Calculated properties

Crystal  System  Functional  Remark  Result
amorphous In-Ga-Zn-O (In:Ga:Zn = 2:1:2)  O atom (neighbours Zn at 1.88 Å (which has 4 O), Zn at 1.93 Å (3 O), In at 2.03 Å (5 O); 2.92 Å from the defect) at an O vacancy holding one H (charge -1; as H on metal; the missing O was bonded to 2 In and 2 Zn; nearest metals In at 2.0 Å, Zn at 2.0 Å, In at 2.1 Å, Zn at 2.3 Å and Ga at 3.4 Å)  LAK on r2SCAN geometries  such values missed their lab check; a learned potential made the glass; it may ionize in a larger cell; metals trap two of the electrons, and in HSE06 such forms are almost never as stable as charge +1  ¹⁷O C_Q 3.02 MHz; EFG asymmetry parameter η 0.69
amorphous In-Ga-Zn oxide (In:Ga:Zn = 3:1:1)  O atom (bonded to 2 In and 2 Zn; 3.47 Å from the defect) at interstitial H (charge +1; as a hydroxyl; nearest metals In at 2.6 Å, In at 2.6 Å, In at 2.6 Å, Ga at 2.7 Å and In at 2.8 Å)  LAK on r2SCAN geometries  such values missed their lab check; a learned potential made the glass; includes a lasting rearrangement of the glass  ¹⁷O C_Q 1.86 MHz
indium gallium oxide (amorphous, 1 In per 2 Ga)  O atom (bonded to 1 In and 2 Ga; to 1 In and 3 Ga without the defect; 2.04 Å from the defect) at an O vacancy (charge +2; the missing O was bonded to 2 In and 1 Ga; nearest metals Ga at 2.2 Å, In at 2.5 Å, Ga at 2.5 Å, In at 2.9 Å and In at 3.5 Å)  HSE06 on r2SCAN geometries  such values missed their lab check; a learned potential made the glass  ¹⁷O C_Q 4.83 MHz
amorphous In-Zn oxide (In:Zn = 1:5)  O atom (bonded to 1 In and 3 Zn; 3.43 Å from the defect) at an O vacancy holding one H (charge +1; as H on metal; the missing O was bonded to 2 In and 1 Zn; nearest metals Zn at 2.0 Å, In at 2.1 Å, In at 2.5 Å, Zn at 2.8 Å and Zn at 3.2 Å)  LAK on r2SCAN geometries  such values missed their lab check; a learned potential made the glass  ¹⁷O C_Q -2.83 MHz
amorphous In-Ga-Zn-O (In:Ga:Zn = 1:3:6)  O atom (bonded to 4 Zn; 3.11 Å from the defect) at an O vacancy (charge 0; the missing O was bonded to 1 In, 1 Ga and 2 Zn; nearest metals Zn at 1.6 Å, Zn at 1.7 Å, In at 2.2 Å, Ga at 2.4 Å and Zn at 2.8 Å)  LAK on r2SCAN geometries  such values missed their lab check; a learned potential made the glass  ¹⁷O C_Q 2.83 MHz
amorphous Ga2O3  O atom (bonded to 3 Ga at 1.84 to 2.13 Å), defect-free, quenched sample 5  LAK on r2SCAN geometries  such values missed their lab check; a learned potential made the glass  ¹⁷O C_Q 6.04 MHz
glassy In$_2$O$_3$  O atom (bonded to 3 In at 2.05 to 2.17 Å), defect-free quenched configuration #5  LAK on r2SCAN geometries  such values missed their lab check; a learned potential made the glass  ¹⁷O C_Q 4.84 MHz
amorphous Ga-Zn oxide (Ga:Zn = 1:2)  O atom (bonded to 1 Ga and 2 Zn; 2.81 Å from the defect) at interstitial H (charge +1; as a hydroxyl; nearest metals Ga at 2.3 Å, Zn at 2.4 Å, Ga at 2.4 Å, Ga at 2.6 Å and Zn at 2.7 Å)  DFT (r2SCAN)  such values missed their lab check; a learned potential made the glass  ¹⁷O C_Q 4.71 MHz; EFG asymmetry parameter η 0.38
gallium zinc oxide (amorphous, 5 Ga per 1 Zn)  O atom (bonded to 3 Ga; 2.96 Å from the defect) at an O vacancy with one H 2.9 Å away (charge -1; as H on metal; the missing O was bonded to 3 Ga; the metals nearest to the vacant site are Ga at 1.6 Å, Ga at 1.6 Å, Ga at 2.1 Å, Ga at 3.4 Å and Ga at 3.4 Å)  DFT (r2SCAN)  such values missed their lab check; a learned potential made the glass; metals trap two of the electrons  ¹⁷O C_Q 5.68 MHz; EFG asymmetry parameter η 0.34
amorphous In-Zn oxide (In:Zn = 2:1)  O atom (bonded to 3 In and 1 Zn; to 3 In without the defect; 3.94 Å from the defect) at interstitial H (charge -1; as H on metal; nearest metals In at 1.9 Å, In at 1.9 Å, In at 2.5 Å, In at 3.1 Å and In at 3.4 Å)  LAK on r2SCAN geometries  such values missed their lab check; a learned potential made the glass; the structure isn't a minimum in HSE06; usually not the lowest form at this charge; includes a lasting rearrangement of the glass  ¹⁷O C_Q 3.99 MHz
amorphous In-Ga-Zn oxide (In:Ga:Zn = 1:1:2)  O atom (bonded to 1 In and 2 Ga; 2.46 Å from the defect) at interstitial H (charge -1; as H on metal; nearest metals Zn at 1.6 Å, Ga at 1.8 Å, Zn at 2.9 Å, Ga at 3.0 Å and Ga at 3.3 Å)  DFT (r2SCAN)  such values missed their lab check; a learned potential made the glass; usually not the lowest form at this charge; includes a lasting rearrangement of the glass  ¹⁷O C_Q 6.48 MHz; EFG asymmetry parameter η 0.19
amorphous In-Ga-Zn-O (In:Ga:Zn = 2:3:1)  O atom (bonded to 1 In, 2 Ga and 1 Zn at 1.84 to 2.45 Å), defect-free quenched configuration #5  r2SCAN with semicore states  such values missed their lab check; a learned potential made the glass  ¹⁷O C_Q 2.98 MHz
amorphous In-Ga-Zn-O (In:Ga:Zn = 3:2:1)  O atom (bonded to 1 In and 2 Ga; to 2 In and 2 Ga without the defect; 2.87 Å from the defect) at an O vacancy with one H 6.8 Å away (charge +1; as H on metal; the missing O was bonded to 2 In, 1 Ga and 1 Zn; the metals nearest to the vacant site are Zn at 1.9 Å, In at 1.9 Å, Ga at 2.3 Å, In at 2.5 Å and In at 3.4 Å)  HSE06 on r2SCAN geometries  such values missed their lab check; a learned potential made the glass; includes a lasting rearrangement of the glass  ¹⁷O C_Q 4.83 MHz
amorphous InGaZnO4 (cooled at 3 K/ps)  O atom (bonded to 2 Ga and 1 Zn; 3.54 Å from the defect) at an O vacancy (charge +2; the missing O was bonded to 2 In and 2 Zn; nearest metals Zn at 2.1 Å, In at 2.2 Å, In at 2.3 Å, Zn at 2.5 Å and Ga at 2.7 Å)  HSE06 on r2SCAN geometries  such values missed their lab check; a learned potential made the glass; includes a lasting rearrangement of the glass  ¹⁷O C_Q 5.67 MHz
amorphous Ga-Zn oxide (Ga:Zn = 1:5)  O atom (bonded to 1 Ga and 3 Zn at 1.88 to 2.08 Å) (the lower in coupling of 2 such), defect-free, quenched sample 5  LAK on r2SCAN geometries  such values missed their lab check; a learned potential made the glass  ¹⁷O C_Q -2.27 MHz
indium zinc oxide (amorphous, 1 In per 2 Zn)  O atom (bonded to 2 In and 2 Zn at 1.93 to 2.30 Å) (the higher in coupling of 2 such), defect-free quenched configuration #4  r2SCAN with semicore states  such values missed their lab check; a learned potential made the glass  ¹⁷O C_Q 3.41 MHz